We ran HSE06 on a vacant Ga site (VGa) in ordered In0.125Ga0.875N [No. 8] (Wyckoff position 2a (0.09, 0, 0.67)) (remark: further charges may be stable) and found that its (3+/2+) thermodynamic transition level above the valence band edge is 0.80 eV, its (3+/2+) thermodynamic transition level below the conduction band edge is 1.89 eV, its (2+/1+) thermodynamic transition level above the valence band edge is 0.94 eV, its (2+/1+) thermodynamic transition level below the conduction band edge is 1.76 eV, its (1+/1−) thermodynamic transition level above the valence band edge is 1.21 eV and its (1+/1−) thermodynamic transition level below the conduction band edge is 1.48 eV.